Computed values

vdW-DF-C09 predicts that the (110) face of tetragonal AgCu2 (I4/mmm) (7.7 Å slab) has a workfunction of 4.5 eV.

r2SCAN+SOC gives the (100) face of orthorhombic UBN (Cmcm) (7.1 Å slab) a workfunction of 3.4 eV.

DFT-PBEsol predicts that the (110) face of tetragonal MgScZr2 (P4mm) (4.5 Å slab) has a workfunction of 3.6 eV.

vdW-DF2 gives the (101) face of tetragonal Ti3Ru2Au (P4/mmm) (11.6 Å slab) a workfunction of 4.2 eV.

DFT-r2SCAN gives the (110) face of tetragonal Ta4Rh (I4/m) (5.0 Å slab) a workfunction of 4.1 eV.

HISS gives the (100) face of orthorhombic La3Cu (Pnma) (10.5 Å slab) a workfunction of 2.9 eV.

DFT-r2SCAN predicts that the (11-20) surface of Co2Pd3Ni (P3m1) (5.3 Å film) has a workfunction of 4.7 eV.

r2SCAN+SOC predicts that the (110) face of cubic HfIrCuAl (F-43m) (11.0 Å slab) has a workfunction of 4.2 eV.